Simulation summary

- V3MoC4 (space group I4/mmm): HISS (remark: doubtful: it includes the strain energy of another functional's geometry) relative energy vs. P4/mmm ordering -4.408 meV per atom
- In4Se5S3 (space group Cm, monoclinic), Cm-ordered, unlike-pair fraction 52%: r2SCAN (remark: doubtful: it includes the strain energy of another functional's geometry) energy measured from that of the Cm ordering with an unlike-pair fraction of 44% -3.608 meV per atom